Crystal & Space group & Theory & Remark & Electron band mass [m₀] \\
\hline
rhombohedral HfPt2Se6 & R-3 & r²SCAN+D3(BJ) & - & 0.68 \\
monoclinic ordered CaAl0.5Ga0.5NbO5 & C2 & r²SCAN+D3(BJ) & - & 1.06 \\
rhombohedral RbLi2Bi & R-3m & hybrid DFT (HSE06) & - & 0.14 \\
rhombohedral ordered Cd0.8Hg0.2S0.8Se0.2 & R3m & WC & - & 0.07 \\
Mg6ZrO8 & Fm-3m & DFT (PBEsol) & - & 0.36 \\
As2OS2 & P1 & PBEsol+D3(BJ) & doubtful: it relaxed to a cell whose proportions differ from the given one's by over 8% & 0.12 \\
rhombohedral Ag2ZrTeO6 & R3 & DFT (PBEsol) & - & 0.35 \\
rhombohedral Rb3Al2GaBi3H3 & R3 & hybrid DFT (HSE06) & - & 0.06 \\
InGa2Al2P5 & Imm2 & DFT (r2SCAN) & - & 0.35 \\
orthorhombic MgSn3O4 & Pmm2 & optB88-vdW & - & 0.42 \\
monoclinic Ba2H2Br3Cl & Pm & N12 & doubtful & 0.60 \\
trigonal Zr2SnPtS8 & P3m1 & rVV10 & - & 0.59 \\
Hf2Pt2GaSb & I-42d & mTASK & - & 0.79 \\
trigonal ordered SiSe1.75S0.25 & P3m1 & r²SCAN+D3(BJ) & - & 0.38 \\
orthorhombic Li3AlP2 & Ibam & r²SCAN+SOC & - & 0.69 \\
tetragonal Cs3Au2Cl2Br3 & I4/mmm & hybrid DFT (HSE06) & - & 0.36 \\